DFT results

ReNb7Ba8K8S32 (space group Pm) by r²SCAN → density 3.32 g/cm³, energy above competing phases 13 meV/atom, cohesive energy 4.67 eV/atom
CsTa68S8 (cesium tantalum sulfide) (space group Cmmm) by r²SCAN → density 14.09 g/cm³, energy above competing phases 23 meV/atom, cohesive energy 7.57 eV/atom, states at Fermi level 0.96 per eV per atom
TiNb3Co4Ge4 (titanium niobium cobalt germanide) (space group P-43m) by r²SCAN → density 7.81 g/cm³, energy above competing phases 42 meV/atom, cohesive energy 5.35 eV/atom, states at Fermi level 0.69 per eV per atom
LiGa2Te4 (lithium gallium telluride) (space group R-3m), non-spin-polarized by r²SCAN+rVV10 → density 5.31 g/cm³, cohesive energy 2.96 eV/atom, states at Fermi level 0.408 per eV per atom
VZnOF5 (space group I4mm) by r²SCAN+rVV10 → density 3.40 g/cm³, energy above competing phases 33 meV/atom, cohesive energy 4.51 eV/atom
SrNaTeF (space group P4/nmm) by r²SCAN+rVV10 → density 4.38 g/cm³, cohesive energy 4.09 eV/atom
Tl3Lu2AlCl18 (space group P21212) by r²SCAN → density 3.66 g/cm³, energy above competing phases 21 meV/atom, cohesive energy 3.31 eV/atom
Ta11TcGe24 (tantalum technetium germanide) (space group C222) by PBEsol → density 11.26 g/cm³, energy above competing phases 18 meV/atom, states at Fermi level 0.35 per eV per atom
Zn-Al compound ZnAl (space group R-3m) by r²SCAN → density 5.08 g/cm³, energy above competing phases 19 meV/atom, cohesive energy 2.51 eV/atom, states at Fermi level 0.31 per eV per atom
SrRhGe3 (strontium rhodium germanide) (space group P4/nmm) by r²SCAN → density 6.53 g/cm³, energy above competing phases 162 meV/atom, cohesive energy 4.22 eV/atom, states at Fermi level 0.36 per eV per atom
Ba-Pd-Au compound Ba6Pd3Au (space group P21/m) by r²SCAN → density 5.76 g/cm³, energy above competing phases 28 meV/atom, cohesive energy 3.32 eV/atom, states at Fermi level 0.64 per eV per atom
LiAlB8 (lithium aluminum boride) (space group Pmn21) by r²SCAN → density 2.38 g/cm³, energy above competing phases 73 meV/atom, cohesive energy 5.57 eV/atom, states at Fermi level 0.01 per eV per atom